r2SCAN+rVV10 gives a (110)-oriented TiO$_{2}$/ZrO$_{2}$ superlattice in the rutile structure (period of 1 + 3 cation planes, relaxed to zero stress, Pm) (remark: not checked against measurements) an average bond length at the Ti sites of 1.914 Å, a shortest Ti–X bond (X = any bonded atom) of 1.785 Å, an effective coordination number (ECoN) of Ti of 4.3, a max. Ti displacement from ideal site of 0.31 Å, an average bond length at the Zr sites of 2.092 Å and a shortest Zr–X bond (X = any bonded atom) of 2.082 Å.

r2SCAN+rVV10 gives rutile-type TiO$_{2}$ with 1 Sr on the Ti sublattice and 2 F on the O sublattice per 16-formula-unit cell (most stable configuration found, fully relaxed cell, P1 symmetry) (remark: not checked against measurements; the rutile cell can't hold a distortion that may lower it) an average bond length at the Ti sites of 1.946 Å, a shortest Ti–X bond (X = any bonded atom) of 1.791 Å, an effective coordination number (ECoN) of Ti of 5.6, a max. Ti displacement from ideal site of 0.26 Å, an average bond length at the Sr sites of 2.293 Å and a shortest Sr–X bond (X = any bonded atom) of 2.240 Å.

r2SCAN+rVV10 gives anatase TiO$_{2}$:Al,F (2 Al replacing Ti, 2 F replacing O, 8-formula-unit cell) (most stable configuration found, fully relaxed cell, P2221 symmetry) (remark: not checked against measurements) an average bond length at the Ti sites of 1.933 Å, a shortest Ti–X bond (X = any bonded atom) of 1.875 Å, an effective coordination number (ECoN) of Ti of 5.7, a max. Ti displacement from ideal site of 0.12 Å, an average bond length at the Al sites of 1.868 Å and a shortest Al–X bond (X = any bonded atom) of 1.824 Å.

r2SCAN+rVV10 predicts that TiO$_{2}$ (anatase, 8 f.u.) with 2 of the Ti sites occupied by Mg and 2 of the O sites vacant (most stable configuration found, fully relaxed cell, P21 symmetry) (remark: not checked against measurements; the anatase cell is probably only metastable; the anatase cell is partly reconstructed) has an average bond length at the Ti sites of 1.875 Å, an effective coordination number (ECoN) of Ti of 4.6, an average bond length at the Mg sites of 2.073 Å and an effective coordination number (ECoN) of Mg of 5.4.